Within AM05, CsLu<sub>2</sub>O<sub>4</sub>Rb (space group P-6m2) is found to have a hole conductivity effective mass (directional harmonic mean) of 1.544 mₑ. Within HSE06, CoSiV (space group F-43m) (remark: doubtful) is found to have a hole conductivity effective mass (directional harmonic mean) of 0.780 mₑ. BaSrScTaO6 (space group Cm) was studied in PBEsol (remark: doubtful), where its hole conductivity effective mass (directional harmonic mean) equals 1.968 mₑ. Within r²SCAN+D3(BJ)-ATM, BaO<sub>4</sub>Sr (space group C2/m) is found to have a hole conductivity effective mass (directional harmonic mean) of 2.955 mₑ. Within r2SCAN, BeMg<sub>3</sub>N<sub>6</sub>P<sub>2</sub> (space group P1) is found to have a hole conductivity effective mass (directional harmonic mean) of 1.259 mₑ, a Voigt–Reuss–Hill shear modulus of 104.7 GPa, a Hill-averaged Young's modulus of 262.8 GPa, a highest Gamma-point phonon wavenumber of the calculated cell of 1068 cm⁻¹, a Mg<sub>2</sub>PN<sub>3</sub>–Be<sub>2</sub>PN<sub>3</sub> mixing energy (Cmc21 endmembers as reference) of 39.33 meV/atom and an isotropic Poisson ratio (VRH) of 0.255. Within r²SCAN+D3(BJ), Br<sub>4</sub>ClGa<sub>2</sub>I (space group P1) is found to have a hole conductivity effective mass (directional harmonic mean) of 1.184 mₑ. Within WC, BaSeSrTe (space group R3m) is found to have a hole conductivity effective mass (directional harmonic mean) of 0.391 mₑ, a Voigt–Reuss–Hill shear modulus of 22.76 GPa, a Hill-averaged Young's modulus of 57.23 GPa, an elastic stiffness constant C<sub>11</sub> of 67.66 GPa and an elastic stiffness constant C<sub>12</sub> of 20.98 GPa. Within r2SCAN, BaGe<sub>2</sub>O<sub>3</sub> (space group Imma) is found to have a hole conductivity effective mass (directional harmonic mean) of 0.505 mₑ. Br<sub>6</sub>TiTl<sub>2</sub> (space group C2/m) was studied in r2SCAN, where its hole conductivity effective mass (directional harmonic mean) equals 1.395 mₑ. GeMg<sub>2</sub>O<sub>6</sub>Sn (space group C2/m) was studied in r2SCAN (remark: doubtful), where its hole conductivity effective mass (directional harmonic mean) equals 1.966 mₑ. Al<sub>4</sub>AsSb<sub>3</sub> (space group I-42m) was studied in r2SCAN, where its hole conductivity effective mass (directional harmonic mean) equals 0.216 mₑ. Within MS1, RbNaMg2P2 (space group P4mm) (remark: doubtful) is found to have a hole conductivity effective mass (directional harmonic mean) of 0.784 mₑ. AsCs<sub>2</sub>Mg<sub>2</sub>Sb (space group P4mm) was studied in r2SCAN, where its hole conductivity effective mass (directional harmonic mean) equals 0.612 mₑ. Ag<sub>2</sub>BeGeSe<sub>4</sub> (space group I-42m) was studied in HSE06, where its hole conductivity effective mass (directional harmonic mean) equals 0.275 mₑ. Within r²SCAN+D4, In5AlP4As2 (space group P3m1) is found to have a hole conductivity effective mass (directional harmonic mean) of 0.182 mₑ. Within TM, AsKO<sub>3</sub> (space group R-3) (remark: doubtful) is found to have a hole conductivity effective mass (directional harmonic mean) of 4.229 mₑ. K<sub>4</sub>Rb<sub>4</sub>S<sub>3</sub>Se (space group Pm) was studied in r2SCAN, where its hole conductivity effective mass (directional harmonic mean) equals 1.762 mₑ, its highest Gamma-point phonon wavenumber of the calculated cell equals 193.5 cm⁻¹ and its RbKS–RbKSe mixing energy (Pnma endmembers as reference) equals 1.934 meV/atom. Within PBEsol, AsCa<sub>2</sub>Na<sub>2</sub>P (space group P-4m2) (remark: doubtful) is found to have a hole conductivity effective mass (directional harmonic mean) of 2.369 mₑ. Within r2SCAN, AgAsBaSe<sub>3</sub> (space group P2<sub>1</sub>/m) (remark: doubtful: the gap is so narrow that the bands may be inverted) is found to have a hole conductivity effective mass (directional harmonic mean) of 0.672 mₑ. CsRbGe2F6 (space group Pm) was studied in PBEsol (remark: doubtful), where its hole conductivity effective mass (directional harmonic mean) equals 1.569 mₑ. Cs2Na2OAt2 (space group I4/mmm) was studied in r²SCAN+D3(BJ) (remark: doubtful), where its hole conductivity effective mass (directional harmonic mean) equals 1.851 mₑ. Ga<sub>2</sub>O<sub>6</sub>Sr<sub>3</sub> (space group I4/mmm) was studied in LDA, where its hole conductivity effective mass (directional harmonic mean) equals 1.064 mₑ, its Voigt–Reuss–Hill shear modulus equals 62.68 GPa, its Hill-averaged Young's modulus equals 163.0 GPa, its elastic stiffness constant C<sub>11</sub> equals 200.9 GPa and its elastic stiffness constant C<sub>12</sub> equals 151.1 GPa. Within MGGAC, Al<sub>2</sub>O<sub>4</sub>Sr (space group Pnma) is found to have a hole conductivity effective mass (directional harmonic mean) of 1.332 mₑ. Ga<sub>2</sub>MgSe<sub>4</sub> (space group P-42m) was studied in PBEsol (remark: doubtful), where its hole conductivity effective mass (directional harmonic mean) equals 0.809 mₑ. HOScSe (space group P2<sub>1</sub>/m) was studied in PBEsol, where its hole conductivity effective mass (directional harmonic mean) equals 0.615 mₑ, its Voigt–Reuss–Hill shear modulus equals 29.13 GPa, its Hill-averaged Young's modulus equals 77.66 GPa, its isotropic Poisson ratio (VRH) equals 0.333 and its isotropic aggregate V<sub>P</sub> equals 5.264 km/s. BeHgMg<sub>2</sub>S<sub>4</sub> (space group R3m) was studied in r²SCAN+rVV10+SOC, where its hole conductivity effective mass (directional harmonic mean) equals 0.913 mₑ. Within r2SCAN, O<sub>8</sub>Sb<sub>2</sub>SnSr (space group C2/m) (remark: doubtful: two programs disagree under PBEsol) is found to have a hole conductivity effective mass (directional harmonic mean) of 2.582 mₑ. B<sub>2</sub>MgSe<sub>4</sub> (space group I4/m) was studied in r2SCAN, where its hole conductivity effective mass (directional harmonic mean) equals 0.549 mₑ and its highest Gamma-point phonon wavenumber of the calculated cell equals 712.6 cm⁻¹. Within PBEsol+D3(BJ), In<sub>2</sub>P<sub>4</sub>SnZn (space group I-42m) is found to have a hole conductivity effective mass (directional harmonic mean) of 0.145 mₑ. Within HLE17, C<sub>4</sub>GeHfZr<sub>2</sub> (space group P3m1) is found to have a hole conductivity effective mass (directional harmonic mean) of 1.269 mₑ. Within PBEsol, Cl<sub>2</sub>INa (space group R-3m) is found to have a hole conductivity effective mass (directional harmonic mean) of 1.484 mₑ. Ba2FeH6 (space group Fm-3m) was studied in WC, where its hole conductivity effective mass (directional harmonic mean) equals 6.680 mₑ, its Voigt–Reuss–Hill shear modulus equals 22.31 GPa, its Hill-averaged Young's modulus equals 57.89 GPa, its elastic stiffness constant C<sub>11</sub> equals 89.13 GPa and its elastic stiffness constant C<sub>12</sub> equals 26.75 GPa.